First-principles data

LaCuTeSe(01-12) slab (#156) by r²SCAN+rVV10 => surface energy 0.50 J/m²
MgPt₂Si(11-20) slab (#194) by DFT (r2SCAN) => work function 4.66 eV
Mg₂ZnAs₂ (#156) by DFT (r2SCAN) => calculated band gap 0.95 eV
Cr₃Pt₂N₂ (#164) by DFT (r2SCAN) => shear modulus 111 GPa, Young's modulus 285 GPa